1. As2 Ba1 Rh2 (C2/c): r2SCAN electrons per atom (filled shells, Ba 5p) 6.0, band centre from the Fermi level (filled shells, Ba 5p) -13.89 eV, electrons per atom (filled shells, Rh 4d) 8.4, band centre from the Fermi level (filled shells, Rh 4d) -2.91 eV, electrons per atom (filled shells, As 4s) 1.6, band centre from the Fermi level (filled shells, As 4s) -11.79 eV
2. Ba5Al2Se8 (Cmce): r²SCAN+rVV10 electrons per atom (filled shells, Ba 5p) 6.0, band centre from the valence band top (filled shells, Ba 5p) -12.42 eV, electrons per atom (filled shells, Al 3p) 1.8, electrons per atom (filled shells, Se 4p) 5.2, band centre from the valence band top (filled shells, Se 4p) -1.56 eV
3. Ca2 Co4 Ga2 La1 (C2/m): r2SCAN electrons per atom (filled shells, La 5d) 2.2, band centre from the Fermi level (filled shells, La 5d) -2.23 eV, electrons per atom (filled shells, La 4f) 0.2, band centre from the Fermi level (filled shells, La 4f) -1.54 eV, electrons per atom (filled shells, Co 3d) 7.9, band centre from the Fermi level (filled shells, Co 3d) -2.05 eV
4. Mn1 Ti1 W1 (Cmcm): r2SCAN electrons per atom (filled shells, Ti 3d) 2.9, band centre from the Fermi level (filled shells, Ti 3d) -1.97 eV, electrons per atom (filled shells, W 5d) 5.0, band centre from the Fermi level (filled shells, W 5d) -2.69 eV, electrons per atom (filled shells, Mn 3d) 6.0, band centre from the Fermi level (filled shells, Mn 3d) -1.87 eV
5. Ac1 Cr4 Se8 (R3̄m): r²SCAN+rVV10 electrons per atom (filled shells, Cr 3d) 4.7, band centre from the Fermi level (filled shells, Cr 3d) -2.09 eV, electrons per atom (filled shells, Ac 6d) 1.7, electrons per atom (filled shells, Ac 5f) 0.4, band centre from the Fermi level (filled shells, Ac 5f) -2.29 eV, electrons per atom (filled shells, Se 4p) 4.6
6. ordered Cs₀.₂₅Na₀.₇₅Li₃GeO₄ (I4/m): r2SCAN electrons per atom (filled shells, Cs 5p) 5.9, band centre from the valence band top (filled shells, Cs 5p) -6.33 eV, electrons per atom (filled shells, Ge 4s) 0.5, band centre from the valence band top (filled shells, Ge 4s) -5.86 eV, electrons per atom (filled shells, Ge 4p) 1.0, band centre from the valence band top (filled shells, Ge 4p) -3.13 eV
7. Ca2 Rh1 Sn6 (Amm2): r2SCAN electrons per atom (filled shells, Rh 4d) 8.6, band centre from the Fermi level (filled shells, Rh 4d) -2.39 eV, electrons per atom (filled shells, Sn 5s) 1.5, band centre from the Fermi level (filled shells, Sn 5s) -7.20 eV, electrons per atom (filled shells, Sn 5p) 2.8, band centre from the Fermi level (filled shells, Sn 5p) -2.59 eV
8. N6 Na3 Pa1 U2 (C2/m): r2SCAN electrons per atom (filled shells, Pa 6d) 1.9, band centre from the valence band top (filled shells, Pa 6d) -3.52 eV, electrons per atom (filled shells, Pa 5f) 1.5, band centre from the valence band top (filled shells, Pa 5f) -2.29 eV, electrons per atom (filled shells, U 6d) 1.8, band centre from the valence band top (filled shells, U 6d) -3.51 eV
9. Gd1 O1 Se2 V1 (C2/m): r2SCAN electrons per atom (filled shells, O 2p) 4.9, band centre from the Fermi level (filled shells, O 2p) -4.89 eV, electrons per atom (filled shells, Se 4p) 4.6, band centre from the Fermi level (filled shells, Se 4p) -3.34 eV
10. Na4La3AcSe8 (R-3m): r²SCAN+rVV10 electrons per atom (filled shells, Se 4p) 4.8, band centre from the valence band top (filled shells, Se 4p) -1.18 eV
11. S5 Sb2 Sr2 (Ima2): r²SCAN+rVV10 electrons per atom (filled shells, Sb 5s) 1.8, band centre from the valence band top (filled shells, Sb 5s) -9.07 eV, electrons per atom (filled shells, Sb 5p) 2.5, electrons per atom (filled shells, S 3p) 4.9, band centre from the valence band top (filled shells, S 3p) -3.06 eV
12. Mn3Pd4Ge (I4/mmm): r2SCAN electrons per atom (filled shells, Mn 3d) 5.4, band centre from the Fermi level (filled shells, Mn 3d) -3.54 eV, electrons per atom (filled shells, Pd 4d) 9.4, band centre from the Fermi level (filled shells, Pd 4d) -3.63 eV, electrons per atom (filled shells, Ge 4s) 1.5, band centre from the Fermi level (filled shells, Ge 4s) -9.18 eV
13. Sr2LaPaO6 (P21/c): r2SCAN electrons per atom (filled shells, Pa 5f) 1.5, band centre from the valence band top (filled shells, Pa 5f) -1.26 eV, electrons per atom (filled shells, O 2p) 4.9, band centre from the valence band top (filled shells, O 2p) -1.45 eV
14. Rh1 Zn2 (Pnma): r2SCAN electrons per atom (filled shells, Rh 4d) 8.8, band centre from the Fermi level (filled shells, Rh 4d) -2.13 eV, electrons per atom (filled shells, Zn 3d) 10, band centre from the Fermi level (filled shells, Zn 3d) -7.19 eV
15. Br8 Cd2 Cs1 In1 (P1̄): r²SCAN+rVV10 electrons per atom (filled shells, Cs 5p) 6.0, band centre from the valence band top (filled shells, Cs 5p) -6.64 eV, electrons per atom (filled shells, Cd 4d) 10, band centre from the valence band top (filled shells, Cd 4d) -7.17 eV, electrons per atom (filled shells, In 5s) 0.9, band centre from the valence band top (filled shells, In 5s) -5.75 eV
16. Ag1 Al1 Ge1 Te4 (I4̄): r²SCAN+rVV10 electrons per atom (filled shells, Te 5s) 1.8, band centre from the valence band top (filled shells, Te 5s) -11.00 eV, electrons per atom (filled shells, Te 5p) 4.3, band centre from the valence band top (filled shells, Te 5p) -2.48 eV